According to RPBE ΔSCF on r²SCAN+rVV10 geometries, a surface Cu atom (bonded to 9 Cu, and to N of the adsorbate; 0.1 Å above the adsorbate-free surface's top heavy atom; one of 3 alike) beside intact adsorbed NH on adsorbate-free Cu (111) facet (surface coverage 1.14 nm⁻²) has a Cu 2p3/2 core-level binding energy relative to E$_{F}$ (calibrated against one experimental peak) of 932.58 eV and a XPS chemical shift of Cu 2p3/2 from the substrate component of -0.23 eV.